Computed values

| Compound | Symmetry | Functional | avg. Im ε_inter for λ from 800 to 2500 nm |
|---|---|---|---|
| SrAu5 | R32 | DFT (r2SCAN) | 39 |
| Ti6Ir5Cu | Cmmm | DFT (r2SCAN) | 36 |
| Ti2Au6Zn | C2/m | DFT (r2SCAN) | 32 |
| ZrTaC | C2/m | DFT (r2SCAN) | 25 |
| La3RhGa3Sn2 | P-62m | DFT (r2SCAN) | 25 |
| LaYIr2B2N2 | P4mm | DFT (r2SCAN) | 18 |
| Nd2Bi | I4/mmm | r²SCAN+rVV10 | 22 |
| Cu3Ag | Cmcm | DFT (r2SCAN) | 5.6 |